When a neutral H interstitial in Cd8S3Se3Te2 (Pm) (32-atom cell) is calculated with r2SCAN, the max. displacement of host atoms is 0.841 Å.